formula	space group	case	method	remark	¹⁷⁷Hf isotropic hyperfine parameter a_iso [MHz]	¹⁷⁷Hf anisotropic hyperfine parameter b (A∥ = a + 2b) [MHz]
monoclinic hafnium dioxide	P21/c, #14	pair made of a F dopant on an O site and an O-site vacancy, charge 0, spin 1/2, on the O site with 4 Hf at a mean 2.20 Å and the O site with 3 Hf at a mean 2.08 Å, about C1 symmetry, nucleus: Hf with 7 O at 2.04 to 2.26 Å, 5.75 Å from the atom with the most spin	HSE	hardly checked against measurements for such a metal; the orbital term is left out, and may be large; the isotropic part lacks core polarization	17.7	-0.43